Calculated properties

Task: estimate the hybrid DFT (HSE06) result for Fe4RuZr5 (1 1 0) (P4/mmm) (film thickness 8.9 Å) (remark: doubtful: it includes the strain energy of another functional's geometry).
Answer: E_surf 1.75 J m-2

Q: What does vdW-DF-C09 give for CrS7Sb3Se (R3m)?
A: The total magnetic moment per atom is 0.14 μ_B/atom.